Calculated properties

When Pt5Ag (Pmmn) is calculated with DFT-r2SCAN, the density is 19.26 g/cm3, the decomposition energy (negative if stable) is 33 meV atom⁻¹, the energy of cohesion is 5.21 eV per atom and the N(EF) is 1.42 per eV per atom.